tantalum impurity at the CSL Σ5 (310)[001] symmetric tilt boundary in fcc copper, one impurity atom per 0.81 nm² by RPBE (remark: the same calculation in r2SCAN missed its lab check) → min E_seg vs. substitutional solute in bulk Cu (E_seg < 0: segregation favored) -0.82 eV